Formula, Case, Method, Remark, Result
[WO2(C3H2O4)(OH)2]2− in water, "distorted octahedral, singlet, ligand bound by 2 carboxyl O; ligand, in any protonation state: malonate", B3LYP-D4/C-PCM with no outer waters, -, bond length r(O-H) at the H bearing the most positive charge 0.969 angstrom; zero-point energy 228.3 kJ/mol; W coordination number 6
[Mn(NH3)3(H2O)3]²⁺ in aqueous solution, "octahedral, spin multiplicity 6", B3LYP-D4/C-PCM with no outer waters, -, bond length r(O-H) at the H bearing the most positive charge 0.971 angstrom; zero-point energy 481.8 kJ/mol; Mn coordination number 6
[TiF5(OH)]2− in water, "octahedral, spin multiplicity 1", B3LYP-D4/C-PCM with no outer waters, -, bond length r(O-H) at the H bearing the most positive charge 0.969 angstrom; zero-point energy 57.3 kJ/mol; Ti coordination number 6
aqueous [MoO2(C3H5O3)(OH)(H2O)], "distorted octahedral, singlet, ligand bound by 1 alcohol O and 1 carboxyl O, protonated at carboxyl O; ligand, in any protonation state: L-lactate", B3LYP-D4/C-PCM with no outer waters, -, bond length r(O-H) at the H bearing the most positive charge 0.978 angstrom; zero-point energy 337.7 kJ/mol; Mo coordination number 6
aqueous-phase [Sn(OH)3]−, "singlet, trigonal-pyramidal structure", B3LYP-D4/C-PCM with no outer waters, -, bond length r(O-H) at the H bearing the most positive charge 0.970 angstrom; zero-point energy 93.0 kJ/mol; harmonic wavenumber of the symmetric Sn–ligand stretch 445 cm-1; Sn coordination number 3
[NiCl3(OH)(H2O)]2− in water, "distorted trigonal bipyramidal, triplet", B3LYP-D4/C-PCM with no outer waters, a species may have a lower form, bond length r(O-H) at the H bearing the most positive charge 0.973 angstrom; zero-point energy 102.7 kJ/mol; Ni coordination number 5
[Bi(C2H3N3)(H2O)7]³⁺(aq), "square antiprismatic, singlet, ligand bound by 1 ring N, protonated at ring N; ligand, in any protonation state: 1,2,4-triazole", B3LYP-D4/C-PCM with no outer waters, -, bond length r(O-H) at the H bearing the most positive charge 0.972 angstrom; zero-point energy 607.5 kJ/mol; Bi coordination number 8
[Cu(C6H5O2)(H2O)3]⁺ cation in water, "square pyramidal, doublet, ligand bound by 1 phenolic O and 1 phenolic OH, protonated at coordinated phenolic O; ligand, in any protonation state: catecholate", B3LYP-D4/C-PCM with no outer waters, -, bond length r(O-H) at the H bearing the most positive charge 0.972 angstrom; zero-point energy 450.3 kJ/mol; Cu coordination number 5
[Ga(C2H7NO)(OH)(H2O)3]²⁺ in aqueous solution, "octahedral, singlet, ligand bound by 1 alcohol OH and 1 amine N, protonated at coordinated alcohol O; ligand, in any protonation state: ethanolamine", B3LYP-D4/C-PCM with no outer waters, -, bond length r(O-H) at the H bearing the most positive charge 0.973 angstrom; zero-point energy 500.3 kJ/mol; Ga coordination number 6
aqueous C6H16NO3⁺, "singlet, protonated at alcohol O ×3 and amine N; ligand, in any protonation state: triethanolamine", B3LYP-D4/C-PCM with no outer waters, -, bond length r(O-H) at the H bearing the most positive charge 0.969 angstrom; zero-point energy 615.0 kJ/mol
aqueous-phase [ZrF2(OH)3(H2O)]−, "octahedral, spin multiplicity 1", B3LYP-D4/C-PCM with no outer waters, -, bond length r(O-H) at the H bearing the most positive charge 0.971 angstrom; zero-point energy 164.1 kJ/mol; Zr coordination number 6
aqueous [Al(C10H12N2O8)(OH)]²⁻, "octahedral, singlet, ligand bound by 2 amine N and 3 carboxyl O; ligand, in any protonation state: ethylenediaminetetraacetate", B3LYP-D4/C-PCM with no outer waters, -, bond length r(O-H) at the H bearing the most positive charge 0.965 angstrom; zero-point energy 666.3 kJ/mol; Al coordination number 6
aqueous-phase [ZrF5(H2O)]−, "octahedral, spin multiplicity 1", B3LYP-D4/C-PCM with no outer waters, -, bond length r(O-H) at the H bearing the most positive charge 0.971 angstrom; zero-point energy 85.5 kJ/mol; Zr coordination number 6
[NbO(OH)(H2O)4]²⁺ in aqueous solution, "geometry: distorted octahedral, multiplicity: 1", B3LYP-D4/C-PCM with no outer waters, -, bond length r(O-H) at the H bearing the most positive charge 0.974 angstrom; zero-point energy 300.2 kJ/mol; Nb coordination number 6
aqueous [La(HO2)2(H2O)5]⁺, "distorted tricapped trigonal prismatic, singlet, ligand bound by 2 O and 2 OH, protonated at coordinated O ×2; ligand, in any protonation state: peroxide", B3LYP-D4/C-PCM with no outer waters, -, bond length r(O-H) at the H bearing the most positive charge 0.970 angstrom; zero-point energy 391.9 kJ/mol; La coordination number 9
aqueous-phase [MoO2(C3H2O4)(OH)(H2O)]−, "distorted octahedral, singlet, ligand bound by 2 carboxyl O; ligand, in any protonation state: malonate", B3LYP-D4/C-PCM with no outer waters, -, bond length r(O-H) at the H bearing the most positive charge 0.971 angstrom; zero-point energy 257.5 kJ/mol; Mo coordination number 6